Calculated properties

Within PBEsol, Nb3CS2 (space group P-3m1, trigonal) (at 3 GPa) is found to have a relative change in volume ΔV/V_0 of -1.518 %.